First-principles data

An O atom (bonded to 3 Ga; 3.00 Å from the defect) at an O vacancy holding two H (charge 0; as two H on metals; the missing O was bonded to 3 Ga; nearest metals Ga at 1.9 Å, Ga at 2.3 Å, Ga at 2.7 Å, Ga at 3.0 Å and Ga at 3.3 Å) in amorphous In-Ga-O with In:Ga = 1:2 was studied in r2SCAN (remark: not checked against measurements; a learned potential made the glass; includes a lasting rearrangement of the glass; with the core hole its sign may differ), where its initial-state O 1s binding energy relative to the average for oxygen in the defect-free film equals 0.09 eV and its O 1s binding energy shift without final-state effects, relative to the same atom in the absence of the defect equals 0.36 eV. An O atom (bonded to 3 Ga; 1.86 Å from the defect) at interstitial H (charge -1; as a hydroxyl; nearest metals Ga at 2.5 Å, Ga at 2.5 Å, Ga at 2.7 Å, Ga at 2.9 Å and Ga at 3.1 Å) in amorphous Ga2O3 was studied in r2SCAN (remark: not checked against measurements; a learned potential made the glass; metals trap two of the electrons; without the cell's charged background, about 0.2 eV higher per unit of positive charge; with the core hole its sign may differ), where its initial-state O 1s binding energy relative to the average for oxygen in the defect-free film equals -0.38 eV and its O 1s binding energy shift without final-state effects, relative to the same atom in the absence of the defect equals -0.20 eV. An O atom (bonded to 1 In and 2 Ga; 2.88 Å from the defect) at an O vacancy (charge +2; the missing O was bonded to 1 In, 1 Ga and 1 Zn; nearest metals Ga at 2.0 Å, Zn at 2.3 Å, In at 2.8 Å, Ga at 3.1 Å and Zn at 3.1 Å) in amorphous indium gallium zinc oxide with an atomic ratio of In:Ga:Zn = 1:4:1 was studied in r2SCAN (remark: not checked against measurements; a learned potential made the glass; includes a lasting rearrangement of the glass; without the cell's charged background, about 0.2 eV higher per unit of positive charge; with the core hole its sign may differ), where its initial-state O 1s binding energy relative to the average for oxygen in the defect-free film equals 0.50 eV and its O 1s binding energy shift without final-state effects, relative to the same atom in the absence of the defect equals 0.35 eV. An O atom (bonded to 2 In and 1 Ga; 2.71 Å from the defect) at an O vacancy holding two H (charge 0; as two H on metals; the missing O was bonded to 1 In and 2 Ga; nearest metals In at 1.9 Å, Ga at 2.0 Å, Ga at 2.5 Å, Ga at 3.2 Å and Ga at 3.6 Å) in amorphous indium gallium zinc oxide with an atomic ratio of In:Ga:Zn = 2:3:1 was studied in r2SCAN (remark: not checked against measurements; a learned potential made the glass; includes a lasting rearrangement of the glass; with the core hole its sign may differ), where its initial-state O 1s binding energy relative to the average for oxygen in the defect-free film equals 0.03 eV and its O 1s binding energy shift without final-state effects, relative to the same atom in the absence of the defect equals -0.04 eV. An O atom (bonded to 2 In and 1 Zn; 2.13 Å from the defect) at interstitial H (charge -1; as a hydroxyl; nearest metals In at 2.7 Å, In at 2.7 Å, In at 2.9 Å, In at 3.3 Å and In at 3.3 Å) in amorphous In-Zn-O with In:Zn = 5:1 was studied in r2SCAN (remark: not checked against measurements; a learned potential made the glass; metals trap two of the electrons, and in HSE06 such forms are almost never as stable as charge +1; includes a lasting rearrangement of the glass; without the cell's charged background, about 0.2 eV higher per unit of positive charge; with the core hole its sign may differ), where its initial-state O 1s binding energy relative to the average for oxygen in the defect-free film equals -0.78 eV and its O 1s binding energy shift without final-state effects, relative to the same atom in the absence of the defect equals -0.10 eV. An O atom (bonded to 2 Ga; to 2 Ga and 1 Zn without the defect; 3.12 Å from the defect) at interstitial H (charge -1; as a hydroxyl; nearest metals Ga at 2.4 Å, Zn at 2.6 Å, Zn at 2.7 Å, Zn at 2.8 Å and Zn at 2.8 Å) in amorphous Ga-Zn oxide (Ga:Zn = 1:5) was studied in r2SCAN (remark: not checked against measurements; a learned potential made the glass; metals trap two of the electrons, and in HSE06 such forms are almost never as stable as charge +1; includes a lasting rearrangement of the glass; without the cell's charged background, about 0.2 eV higher per unit of positive charge; with the core hole its sign may differ), where its initial-state O 1s binding energy relative to the average for oxygen in the defect-free film equals -0.54 eV and its O 1s binding energy shift without final-state effects, relative to the same atom in the absence of the defect equals -0.85 eV. Within r2SCAN, an O atom (bonded to 1 In, 1 Ga and 2 Zn; 3.04 Å from the defect) at an O vacancy (charge +2; the missing O was bonded to 2 In and 2 Zn; nearest metals Zn at 2.1 Å, In at 2.2 Å, In at 2.3 Å, Zn at 2.5 Å and Ga at 2.7 Å) in amorphous phase of InGaZnO₄ (3 K/ps quench) (remark: not checked against measurements; a learned potential made the glass; includes a lasting rearrangement of the glass; without the cell's charged background, about 0.2 eV higher per unit of positive charge; with the core hole its sign may differ) is found to have an initial-state O 1s binding energy relative to the average for oxygen in the defect-free film of 0.63 eV and an O 1s binding energy shift without final-state effects, relative to the same atom in the absence of the defect of -0.01 eV. An O atom (bonded to 3 In and 1 Ga; 3.71 Å from the defect) (the higher in shift of 2 such) at interstitial H (charge -1; as a hydroxyl; nearest metals Ga at 2.3 Å, In at 2.6 Å, In at 2.8 Å, Ga at 3.0 Å and In at 3.3 Å) in amorphous In-Ga-O with In:Ga = 3:1 was studied in r2SCAN (remark: not checked against measurements; a learned potential made the glass; the structure isn't a minimum in HSE06; it may ionize in a larger cell; metals trap two of the electrons, and in HSE06 such forms are almost never as stable as charge +1; includes a lasting rearrangement of the glass; without the cell's charged background, about 0.2 eV higher per unit of positive charge; with the core hole its sign may differ), where its initial-state O 1s binding energy relative to the average for oxygen in the defect-free film equals 0.65 eV and its O 1s binding energy shift without final-state effects, relative to the same atom in the absence of the defect equals 0.69 eV. An O atom (bonded to 4 Ga; 3.27 Å from the defect) at an O vacancy (charge 0; the missing O was bonded to 3 Ga; nearest metals Ga at 1.6 Å, Ga at 1.7 Å, Ga at 2.3 Å, Ga at 3.2 Å and Ga at 3.3 Å) in amorphous Ga-Zn-O with Ga:Zn = 5:1 was studied in r2SCAN (remark: not checked against measurements; a learned potential made the glass; includes a lasting rearrangement of the glass; with the core hole its sign may differ), where its initial-state O 1s binding energy relative to the average for oxygen in the defect-free film equals -0.07 eV and its O 1s binding energy shift without final-state effects, relative to the same atom in the absence of the defect equals 0.06 eV. An O atom (bonded to 2 In and 1 Ga; to 1 In and 2 Ga without the defect; 3.15 Å from the defect) at an O vacancy (charge 0; the missing O was bonded to 1 In and 2 Zn; nearest metals Zn at 1.9 Å, Zn at 2.0 Å, Ga at 2.7 Å, In at 2.7 Å and Zn at 3.5 Å) in amorphous indium gallium zinc oxide with an atomic ratio of In:Ga:Zn = 1:1:2 was studied in r2SCAN (remark: not checked against measurements; a learned potential made the glass; with the core hole its sign may differ), where its initial-state O 1s binding energy relative to the average for oxygen in the defect-free film equals -0.07 eV and its O 1s binding energy shift without final-state effects, relative to the same atom in the absence of the defect equals -0.52 eV. An O atom (neighbours In at 2.08 Å (which has 5 O), In at 2.09 Å (5 O), In at 2.13 Å (5 O); 2.63 Å from the defect) at an O vacancy holding one H (charge +1; as H on metal; the missing O was bonded to 3 In and 1 Zn; nearest metals In at 2.1 Å, In at 2.2 Å, In at 2.5 Å, Zn at 2.7 Å and In at 3.6 Å) in amorphous In-Zn-O with In:Zn = 2:1 was studied in r2SCAN (remark: not checked against measurements; a learned potential made the glass; includes a lasting rearrangement of the glass; without the cell's charged background, about 0.2 eV higher per unit of positive charge; with the core hole its sign may differ), where its initial-state O 1s binding energy relative to the average for oxygen in the defect-free film equals 0.01 eV and its O 1s binding energy shift without final-state effects, relative to the same atom in the absence of the defect equals 0.31 eV. Within r2SCAN, an O atom (bonded to 2 Ga and 1 Zn; 2.80 Å from the defect) at interstitial H (charge -1; as H on metal; nearest metals Zn at 1.7 Å, Zn at 1.8 Å, Zn at 1.9 Å, Zn at 2.6 Å and Zn at 3.3 Å) in amorphous Ga-Zn-O with Ga:Zn = 1:2 (remark: not checked against measurements; a learned potential made the glass; usually not the lowest form at this charge; without the cell's charged background, about 0.2 eV higher per unit of positive charge; with the core hole its sign may differ) is found to have an initial-state O 1s binding energy relative to the average for oxygen in the defect-free film of 0.14 eV and an O 1s binding energy shift without final-state effects, relative to the same atom in the absence of the defect of 0.15 eV. An O atom (bonded to 1 In and 2 Ga; 3.63 Å from the defect) at an O vacancy holding two H (charge 0; as two H on metals; the missing O was bonded to 1 In, 1 Ga and 1 Zn; nearest metals Zn at 1.8 Å, Ga at 2.1 Å, In at 2.6 Å, Ga at 3.1 Å and Ga at 3.2 Å) in amorphous In-Ga-Zn oxide (In:Ga:Zn = 1:2:1) was studied in r2SCAN (remark: not checked against measurements; a learned potential made the glass; with the core hole its sign may differ), where its initial-state O 1s binding energy relative to the average for oxygen in the defect-free film equals 0.28 eV and its O 1s binding energy shift without final-state effects, relative to the same atom in the absence of the defect equals -0.01 eV. An O atom (bonded to 2 In and 1 Ga; 2.80 Å from the defect) at an O vacancy with one H 4.3 Å away (charge -1; as H on metal; the missing O was bonded to 1 In and 2 Ga; the metals nearest to the vacant site are Ga at 1.6 Å, Ga at 1.7 Å, In at 1.8 Å, Ga at 2.7 Å and Ga at 4.2 Å) in amorphous In-Ga-O with In:Ga = 1:1 was studied in r2SCAN (remark: not checked against measurements; a learned potential made the glass; metals trap two of the electrons, and in HSE06 such forms are almost never as stable as charge +1; without the cell's charged background, about 0.2 eV higher per unit of positive charge; with the core hole its sign may differ), where its initial-state O 1s binding energy relative to the average for oxygen in the defect-free film equals -0.14 eV and its O 1s binding energy shift without final-state effects, relative to the same atom in the absence of the defect equals -0.04 eV. Within r2SCAN, an O atom (bonded to 1 In and 2 Ga; 3.02 Å from the defect) at interstitial H (charge +1; as a hydroxyl; nearest metals Ga at 2.5 Å, In at 2.6 Å, In at 2.8 Å, In at 3.1 Å and In at 3.3 Å) in amorphous In-Ga-Zn oxide (In:Ga:Zn = 3:2:1) (remark: not checked against measurements; a learned potential made the glass; without the cell's charged background, about 0.2 eV higher per unit of positive charge; with the core hole its sign may differ) is found to have an initial-state O 1s binding energy relative to the average for oxygen in the defect-free film of -0.06 eV and an O 1s binding energy shift without final-state effects, relative to the same atom in the absence of the defect of 0.08 eV. Within r2SCAN, an O atom (bonded to 3 In and 1 Zn; to 4 In and 1 Zn without the defect; 2.77 Å from the defect) at an O vacancy holding one H (charge -1; as H on metal; the missing O was bonded to 4 In; nearest metals In at 1.5 Å, In at 2.1 Å, In at 2.2 Å, In at 2.5 Å and Zn at 3.7 Å) in amorphous indium gallium zinc oxide with an atomic ratio of In:Ga:Zn = 5:1:6 (remark: not checked against measurements; a learned potential made the glass; it may ionize in a larger cell; metals trap two of the electrons, and in HSE06 such forms are almost never as stable as charge +1; without the cell's charged background, about 0.2 eV higher per unit of positive charge; with the core hole its sign may differ) is found to have an initial-state O 1s binding energy relative to the average for oxygen in the defect-free film of -0.24 eV and an O 1s binding energy shift without final-state effects, relative to the same atom in the absence of the defect of -0.28 eV. An O atom (bonded to 3 In; 2.91 Å from the defect) at an O vacancy holding one H (charge +1; as H on metal; the missing O was bonded to 4 In; nearest metals In at 2.1 Å, In at 2.2 Å, In at 2.3 Å, In at 2.8 Å and In at 3.8 Å) in amorphous indium gallium zinc oxide with an atomic ratio of In:Ga:Zn = 4:1:1 was studied in r2SCAN (remark: not checked against measurements; a learned potential made the glass; without the cell's charged background, about 0.2 eV higher per unit of positive charge; with the core hole its sign may differ), where its initial-state O 1s binding energy relative to the average for oxygen in the defect-free film equals -0.08 eV and its O 1s binding energy shift without final-state effects, relative to the same atom in the absence of the defect equals 0.20 eV. An O atom (bonded to 1 Ga and 3 Zn; 3.36 Å from the defect) at an O vacancy (charge 0; the missing O was bonded to 1 In, 1 Ga and 1 Zn; nearest metals Ga at 1.6 Å, In at 1.6 Å, Zn at 2.0 Å, In at 3.3 Å and Zn at 3.4 Å) in amorphous In-Ga-Zn oxide (In:Ga:Zn = 2:1:2) was studied in r2SCAN (remark: not checked against measurements; a learned potential made the glass; with the core hole its sign may differ), where its initial-state O 1s binding energy relative to the average for oxygen in the defect-free film equals 0.70 eV and its O 1s binding energy shift without final-state effects, relative to the same atom in the absence of the defect equals 0.18 eV. An O atom (bonded to 2 In and 1 Ga; 3.63 Å from the defect) at an O vacancy (charge 0; the missing O was bonded to 1 In and 2 Ga; nearest metals Ga at 1.3 Å, Ga at 1.8 Å, In at 2.4 Å, Ga at 3.3 Å and Ga at 3.6 Å) in amorphous In-Ga-O with In:Ga = 1:5 was studied in r2SCAN (remark: not checked against measurements; a learned potential made the glass; with the core hole its sign may differ), where its initial-state O 1s binding energy relative to the average for oxygen in the defect-free film equals -0.46 eV and its O 1s binding energy shift without final-state effects, relative to the same atom in the absence of the defect equals -0.02 eV. Within r2SCAN, an O atom (bonded to 2 In and 2 Zn; 3.37 Å from the defect) at an O vacancy (charge +2; the missing O was bonded to 1 In and 3 Zn; nearest metals Zn at 2.1 Å, Zn at 2.1 Å, In at 2.5 Å, Zn at 2.8 Å and In at 3.3 Å) in amorphous In-Zn-O with In:Zn = 1:3 (remark: not checked against measurements; a learned potential made the glass; without the cell's charged background, about 0.2 eV higher per unit of positive charge; with the core hole its sign may differ) is found to have an initial-state O 1s binding energy relative to the average for oxygen in the defect-free film of 0.19 eV and an O 1s binding energy shift without final-state effects, relative to the same atom in the absence of the defect of 0.02 eV. An O atom (of a hydroxyl; neighbours Zn at 1.98 Å (which has 4 O), In at 2.15 Å (5 O), Zn at 2.20 Å (4 O); H at 1.004 Å; 1.0 Å from the defect) at interstitial H (charge +1; as a hydroxyl; nearest metals Zn at 2.5 Å, Zn at 2.5 Å, In at 2.6 Å, Zn at 2.9 Å and Zn at 2.9 Å) in amorphous In-Zn-O with In:Zn = 1:1 was studied in r2SCAN (remark: not checked against measurements; a learned potential made the glass; without the cell's charged background, about 0.2 eV higher per unit of positive charge; with the core hole its sign may differ), where its initial-state O 1s binding energy relative to the average for oxygen in the defect-free film equals 1.24 eV and its O 1s binding energy shift without final-state effects, relative to the same atom in the absence of the defect equals 1.55 eV. Within r2SCAN, an O atom (neighbours Zn at 1.94 Å (which has 4 O), Zn at 1.95 Å (4 O), Zn at 2.02 Å (4 O), In at 2.23 Å (6 O); 3.99 Å from the defect) at an O vacancy (charge 0; the missing O was bonded to 2 In and 2 Zn; nearest metals In at 1.2 Å, Zn at 2.0 Å, In at 2.5 Å, Zn at 2.7 Å and Zn at 3.6 Å) in amorphous In-Zn oxide (In:Zn = 1:5) (remark: not checked against measurements; a learned potential made the glass; with the core hole its sign may differ) is found to have an initial-state O 1s binding energy relative to the average for oxygen in the defect-free film of -0.23 eV and an O 1s binding energy shift without final-state effects, relative to the same atom in the absence of the defect of -0.54 eV. Within r2SCAN, an O atom (bonded to 1 In, 1 Ga and 1 Zn; 2.75 Å from the defect) at an O vacancy with one H 3.5 Å away (charge -1; as H on metal; the missing O was bonded to 3 In and 1 Zn; the metals nearest to the vacant site are In at 1.9 Å, In at 2.2 Å, In at 2.2 Å, In at 2.4 Å and Zn at 2.9 Å) in amorphous In-Ga-Zn oxide (In:Ga:Zn = 4:2:3) (remark: not checked against measurements; a learned potential made the glass; it may ionize in a larger cell; metals trap two of the electrons, and in HSE06 such forms are almost never as stable as charge +1; without the cell's charged background, about 0.2 eV higher per unit of positive charge; with the core hole its sign may differ) is found to have an initial-state O 1s binding energy relative to the average for oxygen in the defect-free film of 0.09 eV and an O 1s binding energy shift without final-state effects, relative to the same atom in the absence of the defect of 0.44 eV. Within r2SCAN, an O atom (bonded to 4 In; 3.31 Å from the defect) at interstitial H (charge -1; as a hydroxyl; nearest metals Ga at 2.4 Å, In at 2.5 Å, In at 2.6 Å, In at 2.6 Å and In at 2.9 Å) in amorphous In-Ga oxide (In:Ga = 2:1) (remark: not checked against measurements; a learned potential made the glass; it may ionize in a larger cell; metals trap two of the electrons, and in HSE06 such forms are almost never as stable as charge +1; without the cell's charged background, about 0.2 eV higher per unit of positive charge; with the core hole its sign may differ) is found to have an initial-state O 1s binding energy relative to the average for oxygen in the defect-free film of 0.11 eV and an O 1s binding energy shift without final-state effects, relative to the same atom in the absence of the defect of 0.09 eV. An O atom (bonded to 1 In, 1 Ga and 2 Zn; 2.56 Å from the defect) at an O vacancy holding one H (charge -1; as H on metal; the missing O was bonded to 2 In and 1 Ga; nearest metals Ga at 2.0 Å, In at 2.4 Å, In at 2.4 Å, Zn at 3.1 Å and Ga at 3.1 Å) in amorphous In-Ga-Zn oxide (In:Ga:Zn = 2:1:3) was studied in r2SCAN (remark: not checked against measurements; a learned potential made the glass; it may ionize in a larger cell; metals trap two of the electrons, and in HSE06 such forms are almost never as stable as charge +1; includes a lasting rearrangement of the glass; without the cell's charged background, about 0.2 eV higher per unit of positive charge; with the core hole its sign may differ), where its initial-state O 1s binding energy relative to the average for oxygen in the defect-free film equals 0.24 eV and its O 1s binding energy shift without final-state effects, relative to the same atom in the absence of the defect equals 0.13 eV. Within r2SCAN, an O atom (bonded to 3 In; 3.08 Å from the defect) at two interstitial H from a split H2 (charge 0; as one H on metal and a hydroxyl; the metals nearest to either H are In at 1.7 Å, In at 2.7 Å, In at 2.8 Å, In at 2.9 Å and In at 3.2 Å) in amorphous In₂O₃ (a-In₂O₃) (remark: not checked against measurements; a learned potential made the glass; includes a lasting rearrangement of the glass; with the core hole its sign may differ) is found to have an initial-state O 1s binding energy relative to the average for oxygen in the defect-free film of -0.16 eV and an O 1s binding energy shift without final-state effects, relative to the same atom in the absence of the defect of 0.10 eV. Within r2SCAN, an O atom (bonded to 2 Ga and 1 Zn; 3.03 Å from the defect) at an O vacancy holding one H (charge -1; as H on metal; the missing O was bonded to 2 Ga and 1 Zn; nearest metals Ga at 1.5 Å, Ga at 1.6 Å, Zn at 2.0 Å, Ga at 3.5 Å and Zn at 3.5 Å) in amorphous In-Ga-Zn oxide (In:Ga:Zn = 1:3:2) (remark: not checked against measurements; a learned potential made the glass; metals trap two of the electrons, and in HSE06 such forms are almost never as stable as charge +1; without the cell's charged background, about 0.2 eV higher per unit of positive charge; with the core hole its sign may differ) is found to have an initial-state O 1s binding energy relative to the average for oxygen in the defect-free film of -0.06 eV and an O 1s binding energy shift without final-state effects, relative to the same atom in the absence of the defect of -0.08 eV. An O atom (bonded to 1 Ga and 2 Zn; 2.97 Å from the defect) at interstitial H (charge -1; as H on metal; nearest metals Zn at 1.7 Å, Ga at 1.9 Å, Zn at 2.1 Å, Ga at 2.4 Å and Zn at 2.9 Å) in amorphous indium gallium zinc oxide with an atomic ratio of In:Ga:Zn = 1:3:6 was studied in r2SCAN (remark: not checked against measurements; a learned potential made the glass; usually not the lowest form at this charge; without the cell's charged background, about 0.2 eV higher per unit of positive charge; with the core hole its sign may differ), where its initial-state O 1s binding energy relative to the average for oxygen in the defect-free film equals -0.39 eV and its O 1s binding energy shift without final-state effects, relative to the same atom in the absence of the defect equals -0.08 eV. Within r2SCAN, an O atom (bonded to 3 Ga; 3.27 Å from the defect) at an O vacancy holding two H (charge +2; as one H on metal and a hydroxyl; the missing O was bonded to 2 Ga and 2 Zn; nearest metals Ga at 1.9 Å, Zn at 1.9 Å, Ga at 2.4 Å, Zn at 2.5 Å and Zn at 3.3 Å) in amorphous Ga-Zn-O with Ga:Zn = 2:1 (remark: not checked against measurements; a learned potential made the glass; without the cell's charged background, about 0.2 eV higher per unit of positive charge; with the core hole its sign may differ) is found to have an initial-state O 1s binding energy relative to the average for oxygen in the defect-free film of 0.08 eV and an O 1s binding energy shift without final-state effects, relative to the same atom in the absence of the defect of 0.31 eV. Within r2SCAN, an O atom (bonded to 1 In and 2 Ga; 3.21 Å from the defect) at interstitial H (charge +1; as a hydroxyl; nearest metals Zn at 2.3 Å, Zn at 2.5 Å, Zn at 2.8 Å, Ga at 3.1 Å and Zn at 3.1 Å) in amorphous In-Ga-Zn oxide (In:Ga:Zn = 3:1:2) (remark: not checked against measurements; a learned potential made the glass; without the cell's charged background, about 0.2 eV higher per unit of positive charge; with the core hole its sign may differ) is found to have an initial-state O 1s binding energy relative to the average for oxygen in the defect-free film of 0.14 eV and an O 1s binding energy shift without final-state effects, relative to the same atom in the absence of the defect of 0.02 eV. An O atom (bonded to 1 Ga and 2 Zn; to 1 Ga and 3 Zn without the defect; 2.98 Å from the defect) at an O vacancy (charge +2; the missing O was bonded to 1 Ga and 2 Zn; nearest metals Ga at 2.3 Å, Zn at 2.4 Å, Zn at 2.9 Å, Ga at 2.9 Å and Ga at 3.1 Å) in amorphous Ga-Zn-O with Ga:Zn = 1:1 was studied in r2SCAN (remark: not checked against measurements; a learned potential made the glass; without the cell's charged background, about 0.2 eV higher per unit of positive charge; with the core hole its sign may differ), where its initial-state O 1s binding energy relative to the average for oxygen in the defect-free film equals -0.22 eV and its O 1s binding energy shift without final-state effects, relative to the same atom in the absence of the defect equals -0.14 eV. An O atom (bonded to 2 In and 2 Zn; 3.58 Å from the defect) at interstitial H (charge -1; as a hydroxyl; nearest metals Zn at 2.7 Å, In at 2.7 Å, Zn at 2.8 Å, Zn at 3.1 Å and Zn at 3.1 Å) in amorphous In-Zn-O with In:Zn = 1:2 was studied in r2SCAN (remark: not checked against measurements; a learned potential made the glass; it may ionize in a larger cell; metals trap two of the electrons, and in HSE06 such forms are almost never as stable as charge +1; includes a lasting rearrangement of the glass; without the cell's charged background, about 0.2 eV higher per unit of positive charge; with the core hole its sign may differ), where its initial-state O 1s binding energy relative to the average for oxygen in the defect-free film equals 0.42 eV and its O 1s binding energy shift without final-state effects, relative to the same atom in the absence of the defect equals 0.09 eV.